First-principles data

- Rb2UBr6 (space group P2_1/c): r²SCAN+U net magnetic moment 0.22 μB per atom